First-principles data

compound & symmetry & system & functional & remark & result \\
\hline
VMnO4 & Imma, No. 74 & at 600 K & r2SCAN+U & - & heat-carrier mean free path (median) 11 nm; median heat-carrier speed 3.6 km s⁻¹; median phonon lifetime (heat-carrying modes) 2.4 ps \\
W2Y2O7 & C2/m, No. 12 & - & r2SCAN+U & without LO-TO splitting & ω_max(Γ) 788 cm^-1 \\
Na2MgAlF7 & Imma & holes & r2SCAN + spin-orbit coupling & The holes are so heavy that they may hop rather than move in bands, which the calculation assumes & thermopower at room temperature for a doping level of 1e+18 cm⁻³ 783 μV K⁻¹; thermopower at room temperature for a doping level of 1e+19 cm⁻³ 585 μV K⁻¹; thermopower at room temperature for a doping level of 1e+20 cm⁻³ 386 μV K⁻¹; thermopower at room temperature for a doping level of 1e+21 cm⁻³ 191 μV K⁻¹ \\
BaNiP2O8 & P-3, No. 147 & at 600 K & r2SCAN+U & - & median group velocity vg of the heat carriers in the direction of maximum thermal conductivity 2.3 km s⁻¹; median lifetime of phonons carrying heat along the best-conducting direction 1.6 ps \\
NbO2 & P2_1/c, No. 14 & - & r2SCAN meta-GGA & - & one-dimensional r.m.s. amplitude of vibration of niobium atoms at 298 K 0.054 Å; one-dimensional r.m.s. amplitude of vibration of oxygen atoms at 298 K 0.071 Å \\
Mg2PN3 & Cmc2_1, No. 36 & free carriers (electrons) & HSE06 + spin-orbit coupling & - & thermopower at 600 K for a doping level of 1e+18 cm⁻³ -486 μV K⁻¹; thermopower at 600 K for a doping level of 1e+19 cm⁻³ -294 μV K⁻¹; thermopower at 600 K for a doping level of 1e+20 cm⁻³ -152 μV K⁻¹; thermopower at 600 K for a doping level of 1e+21 cm⁻³ -91 μV K⁻¹ \\
TiMnIrSi & F-43m & - & r2SCAN meta-GGA & - & frequency of the strongest IR mode 287 cm^-1; IR intensity of the most intense mode 4507 km/mol; total infrared intensity 5995 km/mol; maximum polar LO phonon wavenumber 404 cm^-1 \\
ThB4O8 & C2/c & - & r2SCAN meta-GGA & - & wavenumber shift per unit pressure of the highest-lying mode 3.9 cm-1/GPa; mode Grüneisen parameter γ of the highest optical phonon 0.55; lowest mode Grüneisen constant from 50 cm-1 upwards 0.23; bulk modulus of elasticity 166 GPa \\
W2K2O7 & P2_1/c, No. 14 & - & r2SCAN meta-GGA & - & static k value 16.8 \\
BiAgYb & P6_3mc, No. 186 & - & r2SCAN + spin-orbit coupling & The undoped crystal's own electrons and holes change the coefficient by 10 μV/K or more up to 10²¹ per cm³ at 300 K, up to 10²¹ at 600 K and up to 10²¹ at 900 K, and the second set's often at heavier doping and lower temperature too. Those values, of which some even have their sign reversed, hang on the overlap, and on giving electrons and holes the same relaxation time. r2SCAN can close a real gap & intrinsic a-axis conductivity normalised by the relaxation time τ at room temperature 62 ×10¹⁸ per Ω m s; intrinsic a-axis conductivity normalised by the relaxation time τ at 600 K 110 ×10¹⁸ per Ω m s; intrinsic a-axis conductivity normalised by the relaxation time τ at 900 K 160 ×10¹⁸ per Ω m s; ratio of c-axis electrical conductivity to relaxation time at room temperature without doping 25 ×10¹⁸ per Ω m s; ratio of c-axis electrical conductivity to relaxation time at 600 K without doping 40 ×10¹⁸ per Ω m s; ratio of c-axis electrical conductivity to relaxation time at 900 K without doping 60 ×10¹⁸ per Ω m s \\
TiHf2O6 & P4_2/mnm, No. 136 & at 300 K & r2SCAN meta-GGA & - & upper cut-off frequency enclosing 50% of the integrated spectral thermal conductivity κ(ω) for 100 nm grains 92 cm^-1; upper cut-off frequency enclosing 90% of the integrated spectral thermal conductivity κ(ω) for 100 nm grains 267 cm^-1 \\
Ir3Fe & Pm-3m, No. 221 & - & r2SCAN meta-GGA & - & Fe-site μ_spin magnitude (incl. SOC) 3.18 Bohr magnetons \\